compound  space group  case  theory  remark  result
Nb  Im-3m  -  RPBE + Boltzmann transport with electron-phonon scattering  the same calculation in r2SCAN missed its lab check on Hall coefficients for a constant mean free path; the phonons aren't converged  ordinary Hall coefficient R_0 in the weak-field limit at 295 K (negative for electron-like carriers) 0.877 ×10⁻¹⁰ m³/C; Hall mobility limited by electron-phonon scattering at T = 295 K 5.0 cm² V⁻¹ s⁻¹
bare IrO2(110)  -  etch step NF3(g) → F (on 1 Ir) + NF2 (on 1 Ir) (NF3 breaking its N-F bond), 1.20 nm² cell  RPBE//r²SCAN+rVV10  not checked against measurements  ΔE_ads before reaction (negative if bound) -0.21 eV
α-MoTe2  -  phosphorus at the tellurium position, μ_i = μ_i(pure element) for every species  rev-vdW-DF2 with HSE06 band edges  not checked against measurements  defect formation energy at mid-gap 0.41 eV; defect charge state q (E_F at midgap) -1 e
reaction Mo((CH3)3CN)2(N(CH3)2)2* → Mo((CH3)3CN)(N(CH3)2)2* + (CH3)3CN* on Mo(110) precovered with 4.6 NH per nm²  -  slab cell with a surface area of 1.75 nm²  harmonic transition-state theory on RPBE//rev-vdW-DF2  may be too fast, as any rise to the separated fragments isn't counted  log10(s_r) at 300 °C, with s_r the reactive sticking coefficient without blocking by the layer -24.1
clean (110) surface of tungsten  -  C atom (in C3H7Si; bonded to 3 H and C) of reacted Si(nPr)Cl3 (split into C3H7Si (on W) and 3 × Cl (on W)), areal coverage of 0.88 per square nanometer  r²SCAN ΔSCF on r²SCAN+rVV10 geometries  not checked against measurements; other products may be lower; a charge-transfer final state, so the main line may lie higher  core-level C 1s binding-energy shift (relative to C bonded to 3 H and C in gaseous Si(nPr)Cl3, after adding the adsorbate-free surface's work function) -1.35 eV; final-state (screening) part of the C 1s shift (relative to C bonded to 3 H and C in gaseous Si(nPr)Cl3, after adding the adsorbate-free surface's work function) -1.67 eV
atomic Al adsorbed on Al/Sc-terminated Al3Sc(111) precovered with 13.8 Al per nm²  -  slab cell with a surface area of 1.16 nm²  rev-vdW-DF2  -  d_min(Al_ads-Al_surf) 2.60 Å
AlMe2Cl adsorbed on bare anatase TiO2(101)  -  molecularly adsorbed at 0.86 per nm²  ωB97M-V//r²SCAN+rVV10  not checked against measurements; counts from the monomer, though the vapour can be largely dimers  energy of adsorption, negative when adsorption is favorable -2.12 eV
an O vacancy with added N near the interface of amorphous Al2O3 on amorphous InGaZnO4  -  0.6 Å into the amorphous Al2O3 from interface 1  HISS  one site in one model; a metastable level in HSE06; includes a wider rearrangement of the stack; its depth differs with its charge; the same calculation in HSE06 missed its lab check  trap energy E_T − E_V for the +1/0 transition, with respect to the a-InGaZnO4 valence band 2.20 eV
V_Ga in the near-interface region of an amorphous Al2O3/amorphous InGa3Zn2O8 heterostructure  -  a-InGa3Zn2O8 side of interface 1, d = 2.2 Å  TASK  one site in one model; the glass itself may hold the carrier; includes a wider rearrangement of the stack; the same calculation in HSE06 missed its lab check  trap energy E_T − E_V for the +1/0 transition, with respect to the a-InGa3Zn2O8 valence band 0.41 eV; trap energy E_T − E_V for the 0/-1 transition, with respect to the a-InGa3Zn2O8 valence band 0.51 eV
gas-phase dissociation GaMe2I → GaMeI + CH3  -  -  CCSD(T)//ωB97X-D3(BJ)  not checked against measurements  dissociation energy at 0 K 3.16 eV
(2×1)-reconstructed Si(100) surface with one Si–OH and one Si–H per dimer, all Si–OH on the same side of the row  -  C atom (bonded to 3 H and N; one of 10 alike) of intact adsorbed Ta(NMe2)5, areal coverage of 0.85 per square nanometer  HSE06 ΔSCF on r²SCAN+rVV10 geometries  not checked against measurements  core-level C 1s binding-energy shift (relative to C bonded to 3 H and N in gaseous Ta(NMe2)5) -0.89 eV
α-cristobalite SiO2(101) with 4.9 single silanols per nm²  -  surface O atom (bonded to H and Si, and to Al of the adsorbate; 0.1 Å below the adsorbate-free surface's top heavy atom) beside the adsorbed product of the step O-AlMe(OiPr)* + H → O-Al(OiPr)(CH2)* + H2 (earlier: AlMe2(OiPr) monomer binds at O-H and loses Me as CH4), coverage 0.61 per nm²  r²SCAN on r²SCAN+rVV10 geometries  the product may have lower forms  atoms-in-molecules (AIM) charge on O in the ground state -1.52 e; q_Bader(O) with the core hole (hole charge included) -0.93 e
monoclinic ZrO2, space group P21/c, doped with beryllium (3.12% of cation sites) and containing 1.56% compensating oxygen vacancies  -  in-plane cell vectors of the polar phase's (001) plane scaled by 0% biaxial strain, own orientation of lowest energy, one special quasi-random Zr31BeO63 cell  r²SCAN+rVV10  not checked against measurements  smallest of the three pseudocubic lattice parameters 5.077 Å; intermediate edge length of the pseudocubic cell 5.270 Å; longest cell edge in the pseudocubic setting 5.278 Å
first TS in the aqueous-phase, H3PO4-promoted hydrolysis of the Si-N bond of silicon nitride modeled as the cluster Si(NH2)3-NHSiF3  -  3 further explicit waters, etchant at 1 mol/L, associative path; at this point: Si-O forms  ωB97M-V/SMD//B3LYP-D4  -  Si-N WBO (bond to leaving group) 0.73; q_IAO(central Si) 1.76 e; IAO charge on the leaving N -1.22 e; Si-O Wiberg bond order (forming bond) 0.13
AlI2* → AlI* + I* step on the Al-terminated γ-TiAl(110) slab  -  -  optB88-vdW//rev-vdW-DF2  this method puts whole depositions too far uphill  reaction energy relative to isolated adsorbed species, without coadsorbate interactions 0.16 eV
(111) face of bare gold  -  ordered monolayer of the carboxylic acid C13H26O2 (R-COOH → RCOO* + ½ H2, R = dodecyl), surface density 3.92 molecules per nm², 2 in each cell  rev-vdW-DF2  this kind of calculation missed its lab check; such tilts were far too large; without the herringbone reconstruction  mean θ_tilt (tail axis to surface normal) 49.5 °
Gd,Ta-codoped polar orthorhombic Hf0.5Zr0.5O2 (Pca2₁) with 3.12% Gd and 3.12% Ta on the cation sites  -  stress-free, one Hf15Zr15GdTaO64 SQS, most favourable unconstrained ferroelectric reversal path identified in a cell of 32 f.u.  HSE06 on r²SCAN+rVV10 geometries  not checked against measurements  polarization reversal barrier 49.9 meV per formula unit
reaction cyclo[C(CH2CH3)(Si)CHCHCHCH]* → (EtCp)* + Si* on Si-terminated IrSi(011) (axes b < a < c)  -  -  rev-vdW-DF2  -  C-Si separation at the saddle point for the dissociating bond 2.78 Å; ν‡ (magnitude of the imaginary frequency, fixed slab) 138 cm⁻¹; transition-state net Bader charge of the adsorbate -0.10 e; ZPE correction to the forward barrier -0.05 eV
process GeCl2I2(g) + e⁻ → GeCl2I(g) + I⁺(g) + 2e⁻  -  -  B2GP-PLYP-D3(BJ)//ωB97X-D3(BJ)  not checked against measurements  thermochemical threshold E_th(0 K) 12.74 eV
c-BP  -  interstitial copper atom, net charge +1 per defect, number density 1 x 10^20/cm^3, scattering by free charge carriers excluded  HSE06 (partly with r²SCAN force constants) + T-matrix and Boltzmann transport  the same calculation in r2SCAN missed its lab check on dopants that give free carriers  average inverse phonon lifetime due to defects at 1.5 THz 0.23 ns⁻¹; average inverse phonon lifetime due to defects at 2 THz 0.98 ns⁻¹; average inverse phonon lifetime due to defects at 3 THz 16 ns⁻¹; average inverse phonon lifetime due to defects at 4 THz 590 ns⁻¹; average inverse phonon lifetime due to defects at 6 THz 43 ns⁻¹; average inverse phonon lifetime due to defects at 8 THz 56 ns⁻¹
hydroxyl-covered monoclinic HfO2(-111) with OH densities of 2.3 nm⁻² (terminal) and 2.3 nm⁻² (bridging)  -  surface Hf atom (bonded to 6 O, and to O of the adsorbate; 1.5 Å below the adsorbate-free surface's top heavy atom; one of 2 alike) beside intact adsorbed acetylacetone (enol), areal coverage of 0.76 per square nanometer  r²SCAN ΔSCF on r²SCAN+rVV10 geometries  its lab check passed, but had no case like this; at best metastable, as a reacted form is lower; a bond of the surface opens; less sure for a transition metal in a compound  Hf 4f7/2 binding energy shift relative to the substrate peak 0.03 eV; initial-state component of the Hf 4f7/2 binding energy shift with respect to the substrate line -0.04 eV; final-state relaxation term in BE(Hf 4f7/2) − BE(substrate Hf 4f7/2) 0.07 eV
bare copper(111)  -  reaction [C2H3O2]* + HfCp2Cl2 → Cl* + [C2H3O2]Hf(C5H5)2Cl* (HfCp2Cl2 = dichlorobis(cyclopentadienyl)hafnium) at a full inhibitor layer of acetic acid (bound by AcOH → C2H3O2* + ½ H2; 6.7 per nm²), less one molecule per cell,, in-plane cell area 1.48 nm²  r²SCAN+rVV10  -  reacting Hf-O distance at the transition state 2.64 Å; reacting Hf-Cl distance at the transition state 2.44 Å; reacting Cl-Cu distance at the transition state 3.92 Å
•Si≡N3 defect near the interface of Si3N4 on polar-face Al0.25Ga0.75N  -  5.1 Å into the amorphous Si3N4 from interface 2, the N face, (000-1), of Al0.25Ga0.75N against Si3N4, total charge +1, reaction: Si-H + H on an anion → bare Si + H2  r2SCAN  one path at one site in one model; the H2 is bound to the site; the reactants have a lower arrangement; not checked against measurements  ΔE of the initial state vs. lone neutral DB, free H2 and one hole at E_VBM(Al0.25Ga0.75N) -2.75 eV
β-Si3N4(0001) with 6.0 NH2 and 6.0 NH per nm², after replacing 4.0 NH2 per nm² by Cl  -  1.50 nm² slab cell  rev-vdW-DF2//r²SCAN+rVV10  -  shift of the vacuum level from the unmodified surface, relative to the potential deep in the slab 1.52 eV